Relaxed structures from a DFT study of the etch step (*O)SiF3 + Cl2(g) → *OCl + SiClF3(g) (Cl2 breaking the last Si-O back bond; once the site has reacted with 1 HF) on amorphous SiO2 with 4.1 OH per nm²

They can include metastable forms, forms that only their symmetry keeps from distorting, and reference structures, such as a clean host or a free molecule. Many lattices were held, and may come from another functional. Learned potentials proposed many of the starting structures, and made any amorphous part.

A slab (2 Cl, 3 F, 11 H, 58 O and 29 Si atoms), relaxed in r2SCAN+rVV10 with the first 34 atoms held:
103
Lattice="12.0481 0 0 -0.1842 12.0409 0 0 0 27.5" pbc="T T F"
H 6.495 8.504 6
H 1.397 2.37 6.221
H 5.891 4.253 6.189
H 11.44 11.547 6.235
O 0.269 11.591 6.618
O 0.771 2.226 6.933
O 8.161 3.645 7.092
H 10.633 4.226 7.212
Si 6.606 3.958 7.436
Si 6.571 8.685 7.449
Si 0.771 0.764 7.654
O 7.192 10.182 7.743
H 2.94 4.14 7.884
Si 9.444 3.98 8.027
O 5.941 2.668 8.148
O 7.549 7.546 8.092
O 5.076 8.57 8.086
O 2.237 0.405 8.21
O 6.488 5.182 8.481
O 9.145 0.083 8.704
O 11.695 0.874 8.784
O 9.067 5.368 8.81
O 3.884 10.753 8.875
O 9.703 2.679 8.951
Si 7.654 6.183 8.968
Si 7.948 10.878 9
Si 3.326 0.06 9.347
Si 10.2 1.178 9.301
Si 4.285 9.267 9.312
O 8.806 9.659 9.647
O 2.968 8.441 9.835
O 6.863 11.426 10.101
O 5.329 9.28 10.562
O 2.308 11.819 10.685
Si 3.018 4.291 9.329
O 3.014 5.886 9.469
O 4.473 1.161 9.659
Si 5.362 2.512 9.658
O 4.388 3.745 9.995
O 1.81 3.568 10.135
O 7.296 6.463 10.507
Si 2.844 7.023 10.572
O 6.559 2.616 10.76
O 10.348 1.112 10.904
Si 9.163 9.469 11.229
O 1.386 6.791 11.258
O 10.635 10.017 11.534
O 11.742 3.295 11.551
O 4.116 7.039 11.591
Si 1.315 3.309 11.661
O 8.998 7.949 11.731
Si 7.09 11.506 11.715
O 9.059 3.215 11.777
Si 10.474 2.372 11.921
Si 4.981 8.389 11.924
O 7.988 0.872 12.042
Si 7.622 2.439 11.963
Si 7.667 7.045 11.963
Si 1.987 0.276 12.135
O 8.102 10.322 12.107
O 1.949 1.911 12.216
O 0.304 11.795 12.352
O 6.408 7.915 12.534
O 1.743 4.581 12.604
H 8.565 5.158 12.739
Si 1.182 6.111 12.722
O 5.834 11.427 12.736
Si 11.379 10.615 12.839
O 4.044 9.265 12.901
O 7.974 5.867 13.027
O 2.729 11.599 13.25
O 10.724 1.855 13.414
O 7.1 2.854 13.437
O 11.726 6.066 13.365
O 0.167 9.36 13.429
O 1.928 7.201 13.686
O 10.321 11.291 13.879
Si 3.374 10.29 13.968
Si 1.133 8.466 14.376
Si 5.916 11.449 14.399
Si 10.266 0.743 14.506
H 7.511 9.857 14.506
Si 7.366 2.006 14.816
F 8.25 8.11 14.755
O 6.176 0.925 14.949
O 8.746 1.169 14.865
O 2.286 9.482 14.875
O 7.203 10.657 14.942
O 4.535 10.816 14.943
Si 11.544 6.267 14.986
O 9.967 6.245 15.345
O 0.132 7.717 15.429
O 0.244 5.019 15.672
O 11.19 0.793 15.829
Si 8.63 6.973 15.776
H 7.115 3.982 15.852
F 7.436 5.954 15.881
O 7.353 3.067 16.047
H 11.008 1.492 16.463
H 0.132 4.826 16.61
F 8.77 7.644 17.183
Cl 9.465 3.469 17.421
Cl 11.113 3.881 18.517

A slab (1 Cl, 11 H, 58 O and 28 Si atoms), relaxed in r2SCAN+rVV10 with the first 34 atoms held:
98
Lattice="12.0481 0 0 -0.1842 12.0409 0 0 0 27.5" pbc="T T F"
H 6.495 8.504 6
H 1.397 2.37 6.221
H 5.891 4.253 6.189
H 11.44 11.547 6.235
O 0.269 11.591 6.618
O 0.771 2.226 6.933
O 8.161 3.645 7.092
H 10.633 4.226 7.212
Si 6.606 3.958 7.436
Si 6.571 8.685 7.449
Si 0.771 0.764 7.654
O 7.192 10.182 7.743
H 2.94 4.14 7.884
Si 9.444 3.98 8.027
O 5.941 2.668 8.148
O 7.549 7.546 8.092
O 5.076 8.57 8.086
O 2.237 0.405 8.21
O 6.488 5.182 8.481
O 9.145 0.083 8.704
O 11.695 0.874 8.784
O 9.067 5.368 8.81
O 3.884 10.753 8.875
O 9.703 2.679 8.951
Si 7.654 6.183 8.968
Si 7.948 10.878 9
Si 3.326 0.06 9.347
Si 10.2 1.178 9.301
Si 4.285 9.267 9.312
O 8.806 9.659 9.647
O 2.968 8.441 9.835
O 6.863 11.426 10.101
O 5.329 9.28 10.562
O 2.308 11.819 10.685
Si 3.018 4.298 9.333
O 3.002 5.892 9.481
O 4.471 1.164 9.659
Si 5.362 2.514 9.662
O 4.39 3.751 9.992
O 1.814 3.583 10.153
O 7.287 6.477 10.499
Si 2.838 7.029 10.586
O 6.548 2.61 10.779
O 10.355 1.11 10.902
Si 9.168 9.453 11.226
O 1.385 6.803 11.286
O 11.728 3.306 11.536
O 10.644 9.993 11.529
O 4.113 7.045 11.601
Si 1.299 3.319 11.669
O 8.991 7.938 11.731
Si 7.098 11.514 11.704
O 9.053 3.213 11.778
Si 10.468 2.376 11.911
Si 4.985 8.393 11.928
O 8.014 0.868 12.022
Si 7.621 2.432 11.977
Si 7.655 7.033 11.97
Si 1.995 0.281 12.137
O 8.117 10.329 12.109
O 1.932 1.917 12.22
O 0.316 11.783 12.352
O 6.409 7.922 12.535
O 1.688 4.587 12.639
O 5.848 11.444 12.728
H 8.577 5.172 12.777
Si 1.16 6.131 12.753
Si 11.401 10.59 12.827
O 4.042 9.281 12.891
O 7.919 5.837 13.012
O 2.748 11.619 13.257
O 10.738 1.854 13.4
O 11.695 6.139 13.39
O 0.208 9.344 13.402
O 7.118 2.796 13.467
O 1.941 7.191 13.72
O 10.338 11.262 13.87
Si 3.396 10.305 13.969
H 7.808 10.234 14.084
Si 1.167 8.48 14.386
Si 5.958 11.396 14.389
Si 10.316 0.724 14.484
O 7.201 10.448 14.807
O 8.79 1.088 14.859
Si 7.419 1.956 14.85
O 2.309 9.504 14.882
O 4.569 10.802 14.948
O 6.25 0.848 14.992
Si 11.398 6.432 14.981
Cl 9.043 8.081 15.186
O 9.795 6.576 15.319
O 0.16 7.773 15.459
O 11.292 0.781 15.77
O 11.85 5.089 15.767
H 7.177 3.907 15.884
O 7.446 3.004 16.074
H 11.33 1.602 16.266
H 11.805 5.109 16.726

A slab (1 Cl, 11 H, 58 O and 28 Si atoms), relaxed in r2SCAN+rVV10 with the first 34 atoms held:
98
Lattice="12.0481 0 0 -0.1842 12.0409 0 0 0 27.5" pbc="T T F"
H 6.495 8.504 6
H 1.397 2.37 6.221
H 5.891 4.253 6.189
H 11.44 11.547 6.235
O 0.269 11.591 6.618
O 0.771 2.226 6.933
O 8.161 3.645 7.092
H 10.633 4.226 7.212
Si 6.606 3.958 7.436
Si 6.571 8.685 7.449
Si 0.771 0.764 7.654
O 7.192 10.182 7.743
H 2.94 4.14 7.884
Si 9.444 3.98 8.027
O 5.941 2.668 8.148
O 7.549 7.546 8.092
O 5.076 8.57 8.086
O 2.237 0.405 8.21
O 6.488 5.182 8.481
O 9.145 0.083 8.704
O 11.695 0.874 8.784
O 9.067 5.368 8.81
O 3.884 10.753 8.875
O 9.703 2.679 8.951
Si 7.654 6.183 8.968
Si 7.948 10.878 9
Si 3.326 0.06 9.347
Si 10.2 1.178 9.301
Si 4.285 9.267 9.312
O 8.806 9.659 9.647
O 2.968 8.441 9.835
O 6.863 11.426 10.101
O 5.329 9.28 10.562
O 2.308 11.819 10.685
Si 3.024 4.3 9.33
O 3.031 5.895 9.465
O 4.473 1.161 9.658
Si 5.364 2.511 9.661
O 4.389 3.744 9.995
O 1.813 3.603 10.156
O 7.285 6.479 10.498
Si 2.848 7.024 10.576
O 6.552 2.61 10.773
O 10.351 1.107 10.904
Si 9.165 9.454 11.228
O 1.388 6.778 11.253
O 11.727 3.296 11.537
O 10.638 10 11.535
O 4.115 7.043 11.599
Si 1.298 3.319 11.667
O 8.989 7.938 11.73
Si 7.093 11.513 11.706
O 9.051 3.209 11.787
Si 10.465 2.37 11.915
Si 4.983 8.393 11.928
O 8.006 0.868 12.028
Si 7.616 2.433 11.978
Si 7.653 7.034 11.97
Si 1.993 0.279 12.137
O 8.113 10.329 12.111
O 1.935 1.918 12.216
O 0.311 11.79 12.347
O 6.407 7.923 12.536
O 1.67 4.582 12.652
Si 1.147 6.136 12.728
O 5.841 11.44 12.725
H 8.585 5.181 12.783
Si 11.393 10.602 12.832
O 4.037 9.279 12.887
O 7.912 5.835 13.009
O 11.678 6.148 13.35
O 2.738 11.613 13.259
O 10.739 1.864 13.414
O 0.191 9.357 13.422
O 7.097 2.806 13.461
O 1.927 7.201 13.687
O 10.336 11.29 13.869
Si 3.386 10.296 13.971
H 7.793 10.226 14.098
Si 1.152 8.472 14.386
Si 5.944 11.399 14.388
Si 10.286 0.741 14.499
Si 7.383 1.968 14.847
O 7.194 10.467 14.817
O 8.757 1.101 14.854
O 2.301 9.491 14.88
O 4.558 10.797 14.946
O 6.219 0.856 14.982
Si 11.41 6.396 14.966
Cl 9.062 8.037 15.184
H -0.05 4.26 15.338
O 9.805 6.526 15.301
O 0.159 7.738 15.449
O 11.227 0.848 15.808
O 11.892 5.097 15.796
H 7.164 3.916 15.913
O 7.412 3.003 16.078
H 10.873 1.272 16.592

A slab (1 Cl, 11 H, 58 O and 28 Si atoms), relaxed in r2SCAN+rVV10 with the first 34 atoms held:
98
Lattice="12.0481 0 0 -0.1842 12.0409 0 0 0 27.5" pbc="T T F"
H 6.495 8.504 6
H 1.397 2.37 6.221
H 5.891 4.253 6.189
H 11.44 11.547 6.235
O 0.269 11.591 6.618
O 0.771 2.226 6.933
O 8.161 3.645 7.092
H 10.633 4.226 7.212
Si 6.606 3.958 7.436
Si 6.571 8.685 7.449
Si 0.771 0.764 7.654
O 7.192 10.182 7.743
H 2.94 4.14 7.884
Si 9.444 3.98 8.027
O 5.941 2.668 8.148
O 7.549 7.546 8.092
O 5.076 8.57 8.086
O 2.237 0.405 8.21
O 6.488 5.182 8.481
O 9.145 0.083 8.704
O 11.695 0.874 8.784
O 9.067 5.368 8.81
O 3.884 10.753 8.875
O 9.703 2.679 8.951
Si 7.654 6.183 8.968
Si 7.948 10.878 9
Si 3.326 0.06 9.347
Si 10.2 1.178 9.301
Si 4.285 9.267 9.312
O 8.806 9.659 9.647
O 2.968 8.441 9.835
O 6.863 11.426 10.101
O 5.329 9.28 10.562
O 2.308 11.819 10.685
Si 3.026 4.303 9.333
O 3.039 5.897 9.472
O 4.473 1.16 9.658
Si 5.363 2.509 9.66
O 4.391 3.743 9.996
O 1.816 3.612 10.165
O 7.262 6.466 10.494
Si 2.852 7.027 10.582
O 6.552 2.599 10.773
O 10.35 1.104 10.901
Si 9.16 9.441 11.227
O 1.395 6.787 11.264
O 11.719 3.302 11.524
O 10.638 9.968 11.546
O 4.117 7.052 11.607
Si 1.288 3.328 11.672
O 8.976 7.919 11.7
Si 7.1 11.504 11.709
O 9.05 3.208 11.775
Si 10.466 2.37 11.91
Si 4.989 8.399 11.933
O 8.016 0.859 12.033
Si 7.62 2.422 11.972
Si 7.645 7.018 11.961
Si 1.978 0.282 12.13
O 8.107 10.311 12.111
O 1.92 1.92 12.214
O 0.298 11.784 12.331
O 6.412 7.92 12.543
O 1.648 4.591 12.661
H 8.504 5.107 12.7
Si 1.148 6.147 12.741
O 5.849 11.447 12.734
Si 11.398 10.587 12.831
O 4.058 9.293 12.902
O 7.901 5.805 12.989
O 11.67 6.203 13.328
O 2.721 11.615 13.255
O 10.742 1.851 13.4
O 0.229 9.36 13.417
O 7.117 2.809 13.456
O 1.952 7.197 13.696
O 10.337 11.265 13.873
Si 3.392 10.317 13.972
H 7.744 10.107 14.245
O 9.745 7.539 14.438
Si 1.189 8.476 14.388
Si 5.942 11.439 14.396
Si 10.315 0.726 14.49
Si 7.424 1.981 14.843
Si 11.138 6.71 14.797
O 8.798 1.128 14.875
O 2.329 9.494 14.893
O 7.178 10.538 14.894
O 4.546 10.854 14.948
O 6.23 0.9 14.982
O 0.183 7.742 15.443
O 11.287 0.772 15.778
O 10.889 5.476 15.801
Cl 8.852 7.924 15.822
H 6.847 3.757 16.048
H 9.986 5.197 15.976
O 7.495 3.048 16.056
H 11.257 1.542 16.351

A slab (1 Cl, 11 H, 58 O and 28 Si atoms), relaxed in r2SCAN+rVV10 with the first 34 atoms held:
98
Lattice="12.0481 0 0 -0.1842 12.0409 0 0 0 27.5" pbc="T T F"
H 6.495 8.504 6
H 1.397 2.37 6.221
H 5.891 4.253 6.189
H 11.44 11.547 6.236
O 0.269 11.59 6.618
O 0.771 2.226 6.933
O 8.161 3.645 7.092
H 10.634 4.226 7.212
Si 6.606 3.958 7.436
Si 6.571 8.685 7.449
Si 0.771 0.764 7.654
O 7.192 10.182 7.744
H 2.94 4.14 7.884
Si 9.444 3.98 8.027
O 5.941 2.668 8.148
O 7.549 7.546 8.092
O 5.076 8.57 8.086
O 2.237 0.405 8.21
O 6.488 5.182 8.481
O 9.145 0.083 8.704
O 11.695 0.874 8.784
O 9.067 5.368 8.81
O 3.884 10.753 8.875
O 9.703 2.679 8.951
Si 7.654 6.183 8.968
Si 7.948 10.878 9
Si 3.326 0.06 9.346
Si 10.2 1.178 9.301
Si 4.285 9.267 9.312
O 8.806 9.659 9.647
O 2.968 8.441 9.835
O 6.863 11.426 10.101
O 5.329 9.28 10.562
O 2.308 11.819 10.685
Si 3.024 4.303 9.333
O 3.036 5.898 9.472
O 4.473 1.161 9.658
Si 5.363 2.51 9.661
O 4.389 3.743 9.995
O 1.813 3.614 10.166
O 7.269 6.469 10.496
Si 2.852 7.027 10.582
O 6.547 2.602 10.778
O 10.348 1.103 10.901
Si 9.161 9.443 11.226
O 1.395 6.789 11.266
O 11.717 3.3 11.523
O 10.64 9.971 11.542
O 4.116 7.051 11.608
Si 1.285 3.328 11.673
O 8.978 7.923 11.707
Si 7.1 11.506 11.708
O 9.048 3.209 11.773
Si 10.462 2.37 11.909
Si 4.988 8.399 11.933
O 8.012 0.862 12.031
Si 7.619 2.425 11.975
Si 7.646 7.021 11.964
Si 1.98 0.284 12.13
O 8.114 10.319 12.112
O 1.923 1.923 12.215
O 0.297 11.791 12.329
O 6.411 7.922 12.542
O 1.64 4.591 12.664
H 8.515 5.122 12.738
Si 1.144 6.148 12.74
O 5.85 11.441 12.732
Si 11.403 10.589 12.825
O 4.051 9.292 12.898
O 7.895 5.815 13
O 11.66 6.208 13.318
O 2.72 11.615 13.256
O 10.734 1.848 13.398
O 0.241 9.362 13.399
O 7.124 2.804 13.464
O 1.945 7.193 13.703
O 10.347 11.258 13.878
Si 3.391 10.316 13.971
H 7.799 10.168 14.232
Si 1.187 8.48 14.385
Si 5.946 11.419 14.394
Si 10.319 0.723 14.488
O 9.739 7.578 14.465
Si 7.428 1.966 14.847
Si 11.131 6.722 14.779
O 8.795 1.096 14.873
O 2.328 9.495 14.895
O 7.158 10.479 14.881
O 4.546 10.845 14.949
O 6.24 0.878 14.981
O 0.167 7.764 15.435
O 10.871 5.424 15.698
O 11.296 0.785 15.773
H 6.972 3.832 15.95
Cl 8.922 7.914 15.909
O 7.479 3.024 16.066
H 11.293 1.585 16.303
H 10.264 5.503 16.438

A slab (1 Cl, 11 H, 58 O and 28 Si atoms), relaxed in r2SCAN+rVV10 with the first 34 atoms held:
98
Lattice="12.0481 0 0 -0.1842 12.0409 0 0 0 27.5" pbc="T T F"
H 6.495 8.504 6
H 1.397 2.37 6.221
H 5.891 4.253 6.189
H 11.44 11.547 6.235
O 0.269 11.591 6.618
O 0.771 2.226 6.933
O 8.161 3.645 7.092
H 10.633 4.226 7.212
Si 6.606 3.958 7.436
Si 6.571 8.685 7.449
Si 0.771 0.764 7.654
O 7.192 10.182 7.743
H 2.94 4.14 7.884
Si 9.444 3.98 8.027
O 5.941 2.668 8.148
O 7.549 7.546 8.092
O 5.076 8.57 8.086
O 2.237 0.405 8.21
O 6.488 5.182 8.481
O 9.145 0.083 8.704
O 11.695 0.874 8.784
O 9.067 5.368 8.81
O 3.884 10.753 8.875
O 9.703 2.679 8.951
Si 7.654 6.183 8.968
Si 7.948 10.878 9
Si 3.326 0.06 9.347
Si 10.2 1.178 9.301
Si 4.285 9.267 9.312
O 8.806 9.659 9.647
O 2.968 8.441 9.835
O 6.863 11.426 10.101
O 5.329 9.28 10.562
O 2.308 11.819 10.685
Si 3.02 4.296 9.329
O 3.001 5.89 9.477
O 4.472 1.165 9.661
Si 5.364 2.515 9.664
O 4.392 3.752 9.992
O 1.815 3.569 10.137
O 7.288 6.491 10.496
Si 2.836 7.026 10.583
O 6.546 2.616 10.787
O 10.356 1.114 10.904
Si 9.168 9.456 11.226
O 1.383 6.79 11.281
O 11.736 3.31 11.535
O 10.644 9.997 11.527
O 4.113 7.042 11.596
Si 1.31 3.313 11.658
O 8.988 7.946 11.75
Si 7.097 11.507 11.707
O 9.054 3.21 11.786
Si 10.473 2.383 11.909
Si 4.976 8.395 11.926
O 8 0.867 12.031
Si 7.62 2.435 11.986
Si 7.646 7.044 11.969
Si 1.992 0.277 12.135
O 8.125 10.334 12.111
O 1.933 1.911 12.216
O 0.314 11.78 12.353
O 6.402 7.938 12.534
O 1.731 4.574 12.619
Si 1.179 6.11 12.75
O 5.847 11.411 12.728
Si 11.399 10.589 12.828
H 8.587 5.225 12.881
O 4.022 9.278 12.883
O 7.876 5.86 13.023
O 2.74 11.618 13.259
O 10.755 1.865 13.401
O 11.735 6.068 13.421
O 0.186 9.336 13.415
O 7.125 2.792 13.484
O 1.95 7.194 13.701
O 10.344 11.268 13.881
Si 3.378 10.297 13.967
H 7.804 10.149 14.206
Si 1.156 8.463 14.381
Si 5.943 11.37 14.388
Si 10.327 0.743 14.479
Si 7.416 1.92 14.845
O 8.791 1.07 14.855
O 2.287 9.502 14.878
O 7.165 10.437 14.868
O 4.547 10.793 14.947
O 6.229 0.835 14.968
Si 11.547 6.306 15.052
O 9.944 6.455 15.401
O 0.172 7.74 15.458
O 11.31 0.977 15.744
Cl 9.167 4.971 15.691
H 11.937 4.25 15.881
O 0.245 5.143 15.883
O 7.468 2.929 16.113
H 6.764 3.578 16.2
H 11.267 0.372 16.487
